When intermetallic YbCo₃ [R3̄m, No. 166] is calculated with r2SCAN, the net magnetic moment is 1.2 μB per atom. When Cr2RhWO8 [Cmmm] is calculated with r²SCAN+U, the net magnetic moment is 0.0 μB per atom. When Sc₃BBi [Cmmm, No. 65] is calculated with r2SCAN, the net magnetic moment is 0.1 μB per atom. When intermetallic Co₄AgAl₅ [P4/mmm, No. 123] is calculated with r2SCAN, the net magnetic moment is 0.0 μB per atom.